First-principles data

Crystal	System	Functional	Remark	Result
clean W(110) surface	reaction [C4H9S]* + TaCl5 → Cl* + [C4H9S]TaCl4 at a full inhibitor layer of butanethiol (bound by BuSH → C4H9S* + ½ H2; 6.1 per nm²), less one molecule per cell,, 10 Pa gas pressure, 1.48 nm² cell	transition-state theory on rev-vdW-DF2//r2SCAN+rVV10	not checked against measurements; from a constrained structure, not a true saddle; other bonds change too; the adsorbed precursor is ionized, so this holds only at about one per cell; the reference layer relaxed to a lower form; the top may be a constrained point on the way into the layer; with estimated vibrations	log10 of the net rate per site in s⁻¹, ignoring competing reactions (250 °C) -5.4; log10 of the net rate per site in s⁻¹, ignoring competing reactions (400 °C) -4.3; log10 of the net rate per site in s⁻¹, ignoring competing reactions (550 °C) -3.6
amorphous HfO2 with 6.7 OH/nm²	reaction O-H* + Hf(MeCp)2Me2 → O-Hf(MeCp)Me2* + MeCpH (Hf(MeCp)2Me2 = dimethylbis(methylcyclopentadienyl)hafnium) at a full inhibitor layer of acetylacetone (enol) (bound by Hacac + OH* → C5H7O2* + H2O; 3.3 per nm²), less one molecule per cell,, 10 Pa gas pressure, 1.19 nm² cell	transition-state theory on r2SCAN+rVV10	not checked against measurements; from a constrained structure, not a true saddle; one patch of a glass that a learned potential made; the final products' energy is unknown; with estimated vibrations	log10 of the net rate per site in s⁻¹, ignoring competing reactions (150 °C) -40.7; log10 of the net rate per site in s⁻¹, ignoring competing reactions (250 °C) -33.4; log10 of the net rate per site in s⁻¹, ignoring competing reactions (350 °C) -28.5
(0001)-oriented Ru with a (2×2) superstructure of hcp-bound O (one O per four surface Ru atoms)	reaction Ru(EtCp)2 → C14H17Ru* + H* (by C-H scission, with the H going to the surface's O; Ru(EtCp)2 = bis(ethylcyclopentadienyl)ruthenium) at a full inhibitor layer of aniline (bound by aniline → C6H6N* + ½ H2; 4.0 per nm²), less one molecule per cell,, 10 Pa gas pressure, 1.76 nm² cell	transition-state theory on r2SCAN+rVV10	not checked against measurements; an unconfirmed saddle; the product can fall back, so it assumes a further step that takes 1 s; with estimated vibrations	log10 of the net rate per site in s⁻¹, ignoring competing reactions (150 °C) -12.7; log10 of the net rate per site in s⁻¹, ignoring competing reactions (250 °C) -13.0; log10 of the net rate per site in s⁻¹, ignoring competing reactions (350 °C) -13.1
amorphous MoO3 with 4.1 OH/nm² (model of the native oxide on Mo)	reaction O-H* + Mo(PhEt)2 → O-Mo(PhEt)(PhEt·H)* (Mo(PhEt)2 = bis(ethylbenzene)molybdenum), 10 Pa gas pressure, 1.46 nm² cell	transition-state theory on r2SCAN+rVV10	this method missed its lab check on sticking probabilities; a higher saddle may lie on the way; a lower path may exist; one patch of a glass that a learned potential made; other bonds change too; the product can fall back, so it assumes a further step that takes 1 s; with estimated vibrations	log10 of the net rate per site in s⁻¹, ignoring competing reactions (150 °C) -13.1; log10 of the net rate per site in s⁻¹, ignoring competing reactions (250 °C) -10.7; log10 of the net rate per site in s⁻¹, ignoring competing reactions (350 °C) -9.1; log10 of the net rate per site in s⁻¹, ignoring competing reactions (450 °C) -7.9
bare TiN(100)	reaction MoO2Br2 → MoO2Br* + Br* at a full inhibitor layer of acetylacetone (enol) (bound by Hacac → C5H7O2* + ½ H2; 3.4 per nm²), less one molecule per cell,, 1.78 nm² cell, gas at 10 Pa	transition-state theory on rev-vdW-DF2//r2SCAN+rVV10	not checked against measurements; from a constrained structure, not a true saddle; the adsorbed precursor is ionized, so this holds only at about one per cell; the top may be a constrained point on the way into the layer; with estimated vibrations	log10 of the net rate per site in s⁻¹, ignoring competing reactions (250 °C) 3.4; log10 of the net rate per site in s⁻¹, ignoring competing reactions (400 °C) 2.3; log10 of the net rate per site in s⁻¹, ignoring competing reactions (550 °C) 1.6
bare Cu(111)	reaction HfCl4 → HfCl3* + Cl* at a full inhibitor layer of phenol (bound by phenol → C6H5O* + ½ H2; 4.7 per nm²), less one molecule per cell,, 1.48 nm² cell, gas at 10 Pa	transition-state theory on rev-vdW-DF2//r2SCAN+rVV10	not checked against measurements; from a constrained structure, not a true saddle; the inhibitors move aside, over an unknown barrier; the product can fall back, so it assumes a further step that takes 1 s; with estimated vibrations	log10 of the net rate per site in s⁻¹, ignoring competing reactions (150 °C) -14.4; log10 of the net rate per site in s⁻¹, ignoring competing reactions (250 °C) -13.9; log10 of the net rate per site in s⁻¹, ignoring competing reactions (350 °C) -13.6
amorphous SiO2 with 4.1 OH/nm²	reaction O-[C3H9Si]* + Ru(EtCp)(NC4H4) → O-Ru(NC4H4)* + [C3H9Si]EtCp (Ru(EtCp)(NC4H4) = (ethylcyclopentadienyl)(pyrrolyl)ruthenium) at a full inhibitor layer of (dimethylamino)trimethylsilane (bound by SiMe3(NMe2) + H* → SiC3H9* + C2H7N; 2.8 per nm²), less one molecule per cell,, 10 Pa gas pressure, 1.45 nm² cell	transition-state theory on optB88-vdW//r2SCAN+rVV10	not checked against measurements; a higher saddle may lie on the way; from a constrained structure, not a true saddle; one patch of a glass that a learned potential made; the slab has a lower form; with estimated vibrations	log10 of the net rate per site in s⁻¹, ignoring competing reactions (150 °C) -37.9; log10 of the net rate per site in s⁻¹, ignoring competing reactions (250 °C) -31.0; log10 of the net rate per site in s⁻¹, ignoring competing reactions (350 °C) -26.4